DFT results

Task: estimate the r²SCAN+SOC result for In$_{3}$Ga$_{2}$Sb$_{5}$ (space group I$\bar{4}$m2).
Answer: computed band gap 0.00 eV

Q: What does WC give for Sb substituting for S (site 1 of 3) in hexagonal Ga2S3 (space group P61) (1 in 18) (remark: doubtful)?
A: The net spin moment of the cell is 0.197 μB and the largest spin moment on one atom is 0.073 μB.

Task: estimate the HISS result for the (11$\bar{2}$0) surface of KGdS$_{2}$ (space group R$\bar{3}$m) (slab thickness = 6.1 Å).
Answer: largest spin moment on one atom 7.015 μB

Task: estimate the SevenNet-0 (machine-learned potential) result for Ir$_{3}$Zn$_{2}$Ga (space group Cmmm).
Answer: bulk modulus 233 GPa

Q: What does r2SCAN meta-GGA give for MnCrF$_{5}$ (space group C2/c)?
A: The largest spin moment on one atom is 4.335 μB.

Q: What does HSE06 hybrid DFT give for the (001) surface of Ag$_{3}$TeS$_{3}$ (space group P2$_{1}$/m) (slab thickness = 8.1 Å)?
A: The density of states within about 0.2 eV of the Fermi level is 0.221 states/eV per atom.

Q: What does r2SCAN meta-GGA give for a neutral vacant copper site (VCu) (site 3 of 3) in Ti$_{5}$Cu$_{3}$Al$_{2}$ (space group P3m1) (40-atom simulation cell)?
A: The density of states within about 0.4 eV of the Fermi level is 0.787 states/eV per atom.

Q: What does B3PW91 give for Zn substituting for Pb (site 2 of 2) in Pb3O4 (space group Pbam) (1 in 12)?
A: The computed widest gap near the Fermi level is 2.496 eV and the computed gap between filled and empty levels is 2.496 eV.
Experiment gives undoped Pb3O4 (red lead, P42/mbc) a band gap of 2.25 eV.

Q: What does PET-OMat-S (machine-learned potential) give for cadmium substituting for indium (CdIn) (next to 1 P and 3 Sb) in In$_{3}$Ga$_{3}$PSb$_{5}$ (space group Cm) (1 of 9 replaced)?
A: The substitution energy is 0.29 eV.

Task: estimate the GGA-PBEsol result for Sr substituting for Ti in Heusler TiCo2Al (space group Fm-3m) (1 in 8).
Answer: density of states within about 0.4 eV of the Fermi level 0.609 states/eV per atom, spin polarisation near the Fermi level 27.97 %, net spin moment of the cell 5.32 μB and largest spin moment on one atom 0.431 μB

Task: estimate the r2SCAN meta-GGA result for a neutral vacant calcium site (VCa) in CaCoNiSi$_{2}$ (space group I$\bar{4}$m2) (25-atom simulation cell).
Answer: density of states within about 0.4 eV of the Fermi level 0.608 states/eV per atom

Task: estimate the r²SCAN+D3(BJ) result for Nb substituting for Ta (site 2 of 2) in 6R-TaS2 (space group R3m) (1 in 8).
Answer: density of states within about 0.4 eV of the Fermi level 0.502 states/eV per atom